At the HSE06@PBE level, β-silicon nitride ((0001) in-plane biaxial strain of +1%) shows a calculated band gap of 5.92 eV. In experiments on unstrained Si3N4 (amorphous), the band gap is 5.0 eV (stoichiometric).
At the WC level, NbTiO₄ [P-4m2, tetragonal] shows a density of states within about 0.2 eV of the Fermi level of 0.670 states/eV per atom, a spin polarisation near the Fermi level of 85.76 % and a largest spin moment on one atom of 0.364 μB.
According to GGA-PBEsol, matlockite-type BaFBr [P4/nmm, tetragonal] has a formation energy of -3.20 eV per atom.
At the PBE+D3(BJ) level, ZrSn₃Se₈ [P-3m1, trigonal] shows a volume of 25.3 Å³ per atom.
At the PET-OMAD-S (machine-learned potential) level, TiZrBa₂O₆ [P4mm, tetragonal] ((110) in-plane biaxial strain of -1.5%) shows an energy relative to the unstrained cell of 6.478 meV/atom and a mean in-plane stress, positive in tension of -5.211 GPa.
According to GGA-PBE, Nb₃MoO₈ [Cm, monoclinic] (6 GPa) has a volume of 12.9 Å³ per atom.
At the rigid-ion Morse (force field) level, Cu2O [Pn-3m] (+4.5% biaxial strain in the (001) plane, other dimensions held) (remark: without LO-TO splitting) shows a highest zone-center phonon frequency of 538 cm⁻¹. When unstrained Cu2O (Pn-3m) is measured, the highest zone-centre phonon is 79 meV, or 637 cm⁻¹ (Γ4- (Γ15-) mode).
According to GGA-PBE, CdZn3Se3Te [Pmm2] (+3.6% shear strain between [010] and [100]) has a hole mass (harmonic mean over directions) of 0.182 m_e, an energy relative to the unstrained cell of 1.521 meV/atom and a shear stress of 0.509 GPa.
At the GGA-PBE level, a sheet of BN shows a mean in-plane Young's modulus of the sheet of 273.0 N/m.
According to GGA-PBEsol, Zn₂Ca [Imma, orthorhombic] has a volume of 20.2 Å³ per atom.
According to GGA-PBEsol, LaHO₂ [P2₁/m, monoclinic] ((001) in-plane biaxial strain of -3%) has a volume of 12.6 Å³ per atom.
According to GGA-PBEsol, SnTiHf₂O₈ [Immm, orthorhombic] has a mean electron effective mass of 0.74 electron masses.